Calculated properties

According to ωB97M-V//ωB97X-D3(BJ), gaseous CH3Cl (name: chloromethane) has a change in cation energy upon geometry optimization from the neutral structure of -0.07 eV.